Simulation summary

Ni2TaZr3 in Fmm2
functional: GGA-PBE
bulk modulus: 141 GPa

CuMnGe in Cmcm
functional: r²SCAN
bulk modulus: 97 GPa

AgCsO in I4/mmm
functional: r2SCAN+rVV10
bulk modulus: 26 GPa

calcium fluoride in Fm-3m
functional: GGA-PBE
bulk modulus: 78 GPa
measured: bulk modulus = 86 GPa (fluorite, equation of state)